Simulation summary

## monoclinic NO2YZr [C2/c]
DFT-r2SCAN results
density: 5.39 g/cm³
energy above competing phases: 60 meV/atom
cohesive energy: 7.16 eV/atom

## monoclinic lithium zirconium fluoride Li2ZrF6 [C2/c]
DFT-r2SCAN results
formation energy: -3.65 eV per atom

## hexagonal barium nickel iron oxide Ba3NiFe2O9 [P6_3mc]
DFT-r2SCAN results
calculated least direct gap: 1.13 eV

## orthorhombic BrCl4Sb [Pmmn]
r2SCAN+D4 results
magnetic moment: 0.00 μB per atom